Formula & Space group & Theory & Remark & Highest zone-center phonon frequency [cm-1] \\
\hline
Sc$_{4}$Al$_{3}$Ge & Pmm2 & MACE-MPA-0 (machine-learned potential) & without LO-TO splitting & 344 \\
Ni$_{5}$Au$_{2}$Sb & I4/mmm & MACE-MPA-0 (machine-learned potential) & without LO-TO splitting & 198 \\
Rb$_{2}$MgIBr$_{3}$ & Immm & DFT (PBEsol) & without LO-TO splitting & 224 \\
MnFeIr$_{2}$Co$_{2}$Pb$_{2}$ & P-4m2 & PET-OMat-S (machine-learned potential) & without LO-TO splitting & 195 \\
C10H4Cl2N4Se4 & P21/c & rVV10 & without LO-TO splitting & 3099 \\
Ti5Cr3C2N2 & C2 & PET-OMat-S (machine-learned potential) & without LO-TO splitting & 704 \\
ZrCu$_{4}$Zn & F-43m & DFT (PBEsol) & without LO-TO splitting & 352 \\
Mg$_{2}$NiAg & Fm-3m & DFT (PBEsol) & without LO-TO splitting & 282 \\
Mo$_{2}$HfVN$_{4}$ & R3m & SevenNet-l3i5 (machine-learned potential) & without LO-TO splitting & 683 \\
Pt$_{3}$Te$_{2}$ & R32 & DFT (PBEsol) & without LO-TO splitting & 188 \\
LuLiSn2 & P4/nmm & hybrid DFT (HSE06) & without LO-TO splitting & 379 \\
LaYCN$_{2}$O$_{2}$ & P3m1 & SevenNet-0 (machine-learned potential) & without LO-TO splitting & 2124 \\
Sr$_{2}$UMnO$_{6}$ & Fm-3m & DFT (r2SCAN) & doubtful; without LO-TO splitting & 742 \\
CuAlSiTe$_{4}$ & I-4 & DFT (PBEsol) & without LO-TO splitting & 347 \\
Al$_{5}$PtCo$_{2}$ & I4/mmm & PET-OMat-S (machine-learned potential) & without LO-TO splitting & 373 \\
ordered Hf$_{0.5}$Ti$_{1.5}$P & I4mm & DFT (PBEsol) & without LO-TO splitting & 402 \\
WRu$_{2}$Ni$_{3}$Al$_{4}$ & P4mm & SevenNet-0 (machine-learned potential) & without LO-TO splitting & 348 \\
ZnInAsTe & R3m & PET-OMAD-S (machine-learned potential) & without LO-TO splitting & 223 \\
Zr2CoPtCu2Al2 & P-4m2 & hybrid DFT (HSE06) & without LO-TO splitting & 296 \\
AgCu$_{2}$I$_{4}$ & P-42m & MACE-MPA-0 (machine-learned potential) & without LO-TO splitting & 140 \\
PtAu$_{4}$Cu$_{3}$ & Pmmm & EAM (force field) & without LO-TO splitting & 190 \\
AgHBr$_{2}$ & I4/mcm & MACE-MPA-0 (machine-learned potential) & without LO-TO splitting & 777 \\
Y$_{3}$Ru$_{2}$Pb & P4/mmm & PET-OMat-S (machine-learned potential) & without LO-TO splitting & 208 \\
VMoPtNi & Pmmm & MACE-MPA-0 (machine-learned potential) & without LO-TO splitting & 215 \\